| crystal | symmetry | case | functional | remark | result |
|---|---|---|---|---|---|
| NiSi | Pnma | Sc at the Ni position | PBEsol on r2SCAN geometries | not checked against measurements | defect formation energy of dissolved Sc, chemical potentials fixed by bulk Sc and bulk Ni 2.16 eV |
| zinc blende GaAs | - | B-As pair (B(Ga)–As(Ga)), charge +2, Cs symmetry, local vibrational mode: the 2nd highest of 3 | r2SCAN | - | KE(defect B)/KE(mode) 0.93; tilt of the defect B atom's oscillation direction away from ⟨100⟩ 10 degrees |